TiSnO4 (Cmmm) / HSE06 hybrid DFT / theoretical band gap 3.41 eV
BaBr2·2H2O (C2/c) / GW (G₀W₀@r2SCAN) / theoretical band gap 7.22 eV
Bi2Nb3Se6 (P63/mcm) / r2SCAN+rVV10 / theoretical band gap 0.00 eV
Sn2BiAs (R-3m) / HSE06 hybrid DFT / theoretical band gap 0.00 eV
RbCu2P2S6 (P-1) / HSE06 hybrid DFT / theoretical band gap 0.53 eV
Ti2Ni2InSb (I-42d) / HSE06 hybrid DFT / theoretical band gap 0.59 eV
Co2VTe3 (P21/m) / HSE06 hybrid DFT / theoretical band gap 0.00 eV
ZrSiAs2 (Pm) / HSE06 hybrid DFT / theoretical band gap 0.00 eV